First-principles data

According to binary-encounter-Bethe (BEB) theory on Hartree-Fock orbitals with an ωB97M-V threshold, gaseous Y(NMe2)3 (name: tris(dimethylamido)yttrium) (remark: not checked against measurements) has a total cross section for ionization by electron impact at 50 eV of 26.5 Å², a total cross section for ionization by electron impact at 70 eV of 28.1 Å², a total cross section for ionization by electron impact at 100 eV of 27.5 Å², a total cross section for ionization by electron impact at 200 eV of 21.8 Å², a total cross section for ionization by electron impact at 500 eV of 12.8 Å² and a total cross section for ionization by electron impact at 1000 eV of 7.77 Å².
According to r2SCAN with half a core hole, an O atom (neighbours Ga at 1.92 Å (which has 4 O), Ga at 2.00 Å (5 O), In at 2.32 Å (6 O), In at 2.34 Å (6 O); 2.5 Å from the defect) at an O vacancy (charge +2; the missing O was bonded to 3 In and 1 Ga; nearest metals In at 2.0 Å, In at 2.0 Å, Ga at 2.2 Å, In at 2.6 Å and Ga at 3.7 Å) in amorphous In-Ga oxide (In:Ga = 3:1) (1 eV broadening, energy scale calibrated to ZnO's measured peak) (remark: such values missed their lab check; a learned potential made the glass) has an E_onset (O K-edge, σ = 0.25 Mb) of 531.97 eV, an O K-edge XAS intensity-weighted average energy (IWAE, 528–548 eV) of 538.57 eV, an O K-edge XANES peak energy (peak 1 of 2) of 534.6 eV and a position of the 2nd of 2 oxygen K-edge absorption peaks of 539.0 eV.
At the HSE06 ΔSCF on r2SCAN geometries level, an In atom (neighbours O at 2.11, 2.14, 2.22, 2.25, 2.28 and 2.29 Å; nearest metal Ga at 3.14 Å; 2.23 Å from the defect) at an O vacancy (charge +2; the missing O was bonded to 2 In and 1 Ga; nearest metals In at 2.2 Å, In at 2.2 Å, Ga at 2.9 Å, In at 3.1 Å and Ga at 3.2 Å) in amorphous ternary oxide containing indium and gallium in a mole ratio of 2 to 1 (remark: not checked against measurements; a learned potential made the glass; without the cell's charged background, about 0.2 eV higher per unit of positive charge) shows an In 3d binding energy relative to the average for indium in the defect-free film of 0.23 eV.
At the r2SCAN on r2SCAN+rVV10 geometries level, an N atom (in C6H18N3Ta; bonded to 2 C and Ta; N-C 1.46 Å, N-Ta 1.94 Å) of the adsorbed product of the step O-H* + O-Ta(NMe2)4* → (O)2Ta(NMe2)3* + HNMe2 (earlier: Ta(NMe2)5 binds at O-H and loses NMe2 as HNMe2) on amorphous InGaZnO₄ with 6.9 OH groups/nm² (adsorbate coverage of 0.86 per nm²) (remark: one small patch, and a learned potential made the glass; the surface is metastable, as it has a lower form; the product may have lower forms) shows an atoms-in-molecules (AIM) charge on N in the ground state of -1.25 e, a Bader charge on N in the core-hole state, including the charge of the hole of -1.16 e and a Bader electrons gained by the adsorbate upon core-hole creation (overestimates the charge transfer) of 0.19.
At the binary-encounter-Bethe (BEB) theory on Hartree-Fock orbitals with an ωB97M-V threshold level, gaseous Ru(PhEt) (name: (ethylbenzene)ruthenium) (remark: not checked against measurements) shows an electron-impact ionization rate constant (Maxwellian EEDF, Te = 2 eV) of 2.8e-15 m³/s and an electron-impact ionization rate constant (Maxwellian EEDF, Te = 3 eV) of 1.3e-14 m³/s.
At the TASK level, a near-interface O vacancy at SiO₂ on fully relaxed Si₀.₅Ge₀.₅(001) (a-SiO₂ side, 0.0 Å from interface 1, site with 2 Si nearest neighbors) (remark: one site in one model; shallow levels aren't counted) shows a stable charge state across the Si₀.₅Ge₀.₅ band gap of 0.00 e.
According to B3LYP-D4/C-PCM, the second intermediate in the aqueous cleavage of the Si-C bond of SiF3-CH=CH2 (a cluster model of a low-k film, as made or after a plasma) by HF2⁻ (3 further explicit waters, etchant at 1 mol/L, associative path; at this point: adduct) has a r(Si–C_leaving) of 1.908 Å.
At the HISS level, an O vacancy with added NH near the interface of orthorhombic HfO2(100) on amorphous SiO2 (0.7 Å into the orthorhombic HfO2 from interface 1) (remark: one site in one model; shallow levels aren't counted; the passivant doesn't stay bonded at the defect; includes a wider rearrangement of the stack; a more oxidized form may be more stable; its depth differs with its charge) shows a most stable charge state for EF at the valence band maximum of orthorhombic HfO₂ of 6 e and a favoured charge state with the Fermi level at the conduction band edge of orthorhombic HfO₂ of 0.00 e.